Simulation summary

crystal; case; theory; remark; complement of the specularity parameter, 1 - p (0 for specular scattering); ⟨Δρ·d⟩ per surface, average over current directions, thick film [μΩ cm nm]; surface-scattering contribution to the resistivity–thickness product per surface, thick-film limit, current along [11̄0] [μΩ cm nm]; surface-scattering contribution to the resistivity–thickness product per surface, thick-film limit, current along [001] [μΩ cm nm]; diffuse scattering fraction 1 - p before relaxation (0 for specular scattering); Δρ·d per surface, thick-film limit, p = 0 [μΩ cm nm]
clean, flat fcc Ir(110) surface; surface area per cell: 125 Å²; r2SCAN + Boltzmann transport; this method missed its lab check; 0.477; 3.33; 2.33; 4.33; 0.457; 6.99